According to r2SCAN with HSE06 band edges, the In_Al defect in ordered In₀.₂₅Al₀.₇₅P (P4̄3m, no. 215) (at the defect's most favorable μ limit) has a formation energy in the 0 charge state with the Fermi level at the valence band maximum of 0.03 eV.
According to HSE06, a (1 0 1)-oriented surface of ordered CuIn₀.₅Al₀.₅Se₂ (I4̄, no. 82) (Cu termination above Se and Cu, from the bulk band edges) has an ionization potential (IP) of 5.73 eV.